DFT results

Re7CN2 (P-6m2, hexagonal) (rich: C) was studied in PBEsol, where its E_surf for the lowest-energy termination of the most easily formed face in the C-rich limit equals 1.34 J/m² and its C-rich-limit work function ϕ of the energetically favoured termination of the easiest-to-form face equals 6.65 eV.